Computed values

When a H_i center in 3C-silicon carbide [F-43m] (3C polytype, charge +1, Cs symmetry, atom: the defect's H, with 1 C and 1 Si as neighbours) is calculated with r²SCAN, the highest single-atom vibrational wavenumber with all other atoms frozen is 2641 cm^-1, the Einstein-oscillator wavenumber ν̃_E for one atom vibrating along its second-stiffest axis in an otherwise rigid lattice is 947 cm^-1 and the Einstein wavenumber along the softest principal axis (all other atoms fixed) is 487 cm^-1.